ZrC (Fm-3m, cubic), Cu diffusion by exchange with a vacancy, C-site substitutional–vacancy pair, vacancy also on the C site by HSE06 on r2SCAN geometries (remark: not checked against measurements; a hybrid on so coarse a k-mesh is unreliable in a metal; activation energies built on it missed their lab check) -> E_m (3D) 3.01 eV
WC (P-6m2, hexagonal), Co diffusion by exchange with a vacancy, W-site substitutional–vacancy pair, vacancy also on the W site by HSE06 on r2SCAN geometries (remark: not checked against measurements; a hybrid on so coarse a k-mesh is unreliable in a metal; activation energies built on it missed their lab check) -> in-plane migration barrier, (001) plane 3.36 eV